Simulation summary

When Zn3WO6 (space group P-421m) is calculated with r2SCAN+rVV10, the density ρ is 6.86 g cm⁻³, the formation energy with respect to competing phases is 66 meV/atom and the atomization energy per atom is 4.96 eV/atom. We ran DFT-r2SCAN on CoOs2Au2Al4 (space group Cmcm) (face: (0 1 0)) and found that its surface energy of the most stable (010) termination is 1.08 J/m^2 and its work function Φ of the (010) surface (lowest-energy termination) is 5.19 eV. When Mg3HgB6O13 (space group Cm) is calculated with DFT-r2SCAN, the net spin moment is 0.00 Bohr magnetons per atom. When Y8RhSe7 (space group Cmmm) is calculated with DFT-r2SCAN, the density ρ is 5.89 g cm⁻³, the formation energy with respect to competing phases is 9 meV/atom, the atomization energy per atom is 5.39 eV/atom and the density of states at the Fermi level is 0.37 per eV per atom. We ran DFT-r2SCAN on Mg10Ni3O16(20-1) surface (space group C2/m) (no spin) (remark: may be polar) and found that its surface energy γ is 1.56 J/m^2. We ran r2SCAN+rVV10 on CdF2·H2O (space group P2_1) and found that its calculated VBM–CBM gap is 4.38 eV. We ran DFT-r2SCAN on IrIn2 (space group Fddd) and found that its shear modulus is 37 GPa and its Young's modulus E is 100 GPa. When MgCoO2 (space group P4/m) is calculated with r2SCAN+U, the average volume per atom is 9.5 Å^3/atom. When O vacancy in Na2NbSbO6 (space group R-3) is calculated with the study of a defect in HSE06 (with r2SCAN's lattice and size correction), the HSE06 energy separation between the deepest anion vacancy level and the nearer band edge is 1.90 eV and the HSE06 donor ionization energy is 1.90 eV. When AlNbCl8 (space group C2/m) is calculated with r2SCAN+rVV10, the incompressibility is 11 GPa. We ran r2SCAN+U on infinite-layer CaCuO2 and found that its E_form is -2.05 eV/atom. When ordered Be2PBr0.5Cl0.5 (space group I-42m) is calculated with r2SCAN+rVV10, the average volume per atom is 16.6 Å^3/atom. We ran DFT-r2SCAN on sulvanite-type copper vanadium selenide and found that its density ρ is 5.32 g cm⁻³, its formation energy with respect to competing phases is -124 meV/atom and its atomization energy per atom is 3.89 eV/atom. We ran DFT-r2SCAN on scheelite-type LuVO4 (space group I41/a) and found that its E_form is -3.23 eV/atom. When CaAl2SiN4 (space group P2_1) is calculated with DFT-r2SCAN, the average volume per atom is 11.5 Å^3/atom. When Hf6MnRu5 (space group Immm) is calculated with DFT-r2SCAN, the E_form is -0.72 eV/atom. When Zn2Al3Sb3Te2 (space group Imm2) is calculated with r2SCAN+rVV10, the average volume per atom is 28.8 Å^3/atom. We ran r2SCAN+rVV10, against HSE06's band edges on a hydrogen interstitial defect (H_i) in CuHgTeI (space group Pna2_1) and found that its EC − ED is 1.03 eV, its acceptor ionisation energy (EA − EV) is 0.68 eV, its trap depth of the deepest defect level, relative to the nearest band edge is 0.68 eV and its formation energy of interstitial H⁺ with the Fermi level at the valence band maximum is 1.15 eV. When BaSc2Zr2C3 (space group P21/m) is calculated with DFT-r2SCAN, the γ (most stable face and termination) is 0.34 J/m^2 and the WF of the most easily formed facet in its most stable termination is 2.75 eV. We ran r2SCAN+U on Ni19FeO20 (space group P-1) and found that its incompressibility is 210 GPa. We ran DFT-HSE06 on HfW2O8 (hafnium tungstate) (space group P-31c) and found that its calculated VBM–CBM gap is 5.05 eV. When RbY3S4 (space group R-3m) is calculated with r2SCAN+rVV10, the net spin moment is 0.00 Bohr magnetons per atom. We ran DFT-r2SCAN on YB2C (space group Pbam) and found that its E_form is -0.61 eV/atom. When Ta35AgTe5Se5 (space group P4) is calculated with r2SCAN+rVV10, the average volume per atom is 20.0 Å^3/atom.